Computed values

According to rVV10, a neutral native sulfur interstitial (Sᵢ) in Ti₃InS₆ [P3̄m1] (30-atom cell, chemical potentials of the pure elements) (remark: doubtful: the cells may differ in a second way, such as a distortion that only some of them made, so their differences needn't come from the stated change) has an E_f of -0.24 eV. At the AM05 level, an indium substitutional on zinc (InZn) in a sheet of SnZnS₂ (substitution level 1/8) shows a total spin moment ms of the cell of 1 μ_B and a maximum site-projected spin moment of 0.244 μ_B.